Computed values

r2SCAN+rVV10 gives orthorhombic C₁₀H₁₀AgBF₄N₄S (P2₁2₁2) a V/N of 10.3 Å3/atom.
DFT (r2SCAN) gives monoclinic BaTcO₄Cl (C2/m) a Cl 3p PDOS per atom integrated over occupied states of 5.8 and an occupied Cl 3p band center relative to the valence band maximum of -0.49 eV.
r2SCAN+rVV10 shifted to the HSE06 gap gives triclinic C₁₄H₂₄AuKN₂O₆S₂ (P-1) an optical absorption edge at 1 μm⁻¹ (direct transitions only) of 4.87 eV, a calculated onset energy in excess of the band gap Eg of 0.10 eV, an optical absorption edge at 10 μm⁻¹ (direct transitions only) of 5.74 eV, a direct absorption coefficient at 589 nm of 0.00 per μm and an ideal solar cell efficiency for a 0.5 μm thick absorber with direct absorption only of 0.0 %.
DFT (r2SCAN) gives orthorhombic BaPd (Pnma) a solar energy absorption of an opaque layer of 52 %, a light transmittance τv of a 10 nm layer of 37 %, a hyperbolic bandwidth of 0.00 eV and an average imaginary part of the interband relative permittivity (800–2500 nm) of 27.
DFT (r2SCAN) gives HfTi2Nb2 (P21/m) a reflectance at 450 nm of 52 %, a reflectance at 550 nm of 56 %, a reflectance at 633 nm of 63 % and a reflectance at 650 nm of 64 %.
r2SCAN + SOC predicts that HfMnCu4 (F-43m) has an orbital contribution to the Hf magnetic moment with spins oriented along the a axis of -0.020 μB, an orbital contribution to the Mn magnetic moment with spins oriented along the a axis of -0.018 μB and an orbital contribution to the Cu magnetic moment with spins oriented along the a axis of 0.006 μB.
DFT (r2SCAN) predicts that tetragonal Ce₂ThO₆ (I4/mmm) has an energy separation between the two highest valence bands of 0.14 eV.
r2SCAN+U+rVV10 gives triclinic Tl₂SrCrCl₆ (P-1) a V/N of 28.1 Å3/atom.